When tetragonal ScTaO4 (space group I-4m2) (temperature: 300) is calculated with Boltzmann equation in PET-OMAD, on a structure that the potential relaxed and DFT didn't, the off-diagonal share of the lattice thermal conductivity at 300 K in an MLIP-based BTE calculation is 4 %, the proportion of heat-carrying phonon scattering due to 4-phonon interactions at 300 K (Peierls-Boltzmann equation, machine-learning force field) is 8 % and the MFP below which phonons contribute 50% of κ_lat at 300 K (ML potential, BTE) is 30.1 nm.
We ran Boltzmann equation in PET-MAD, on a structure that the potential relaxed and DFT didn't on Cu2BeSiSe4 (space group I-42m) (temperature: 300) and found that its off-diagonal share of the lattice thermal conductivity at 300 K in an MLIP-based BTE calculation is 1 %, its proportion of heat-carrying phonon scattering due to 4-phonon interactions at 300 K (Peierls-Boltzmann equation, machine-learning force field) is 12 % and its MFP below which phonons contribute 50% of κ_lat at 300 K (ML potential, BTE) is 112.1 nm.